compound; system; theory; remark; ⁶⁷Zn quadrupolar coupling constant C_Q [MHz]
amorphous Ga-Zn oxide (Ga:Zn = 1:5); "Zn atom (bonded to 4 O; to 3 O without the defect; 2.50 Å from the defect) at interstitial H (charge -1; as a hydroxyl; nearest metals Zn at 2.5 Å, Zn at 2.5 Å, Zn at 2.6 Å, Zn at 2.6 Å and Zn at 2.9 Å)"; LAK on r2SCAN geometries; "such values missed their lab check; a learned potential made the glass; it may ionize in a larger cell; metals trap two of the electrons, and in HSE06 such forms are almost never as stable as charge +1; includes a lasting rearrangement of the glass"; 19.8